Computed values

[PBEsol on HSE06 geometries] aluminium nitride, Ga-on-Al substitution neighboring a N monovacancy (Ga_Al–V_N), charge 0, spin 1/2, about C1 symmetry, nucleus: Al with 3 N at 1.89 to 1.91 Å, 2.96 Å from the atom with the most spin (remark: rough, as it's sensitive to the k-mesh; the isotropic part lacks core polarization): isotropic component of the aluminum-27 hyperfine interaction = -7.62 MHz, axial part b of the aluminum-27 hyperfine interaction (A∥ = A_iso + 2b) = 3.30 MHz
[PBEsol on HSE06 geometries] α-aluminium oxide [R-3c], C-on-O substitution neighboring an Y-on-Al substitution (C_O–Y_Al), charge +1, spin 1/2, about C1 symmetry, nucleus: Al with 6 O at 1.84 to 1.97 Å, 2.88 Å from the atom with the most spin (remark: a lower, rearranged state exists; the isotropic part lacks core polarization): isotropic component of the aluminum-27 hyperfine interaction = 22.5 MHz, axial part b of the aluminum-27 hyperfine interaction (A∥ = A_iso + 2b) = 1.87 MHz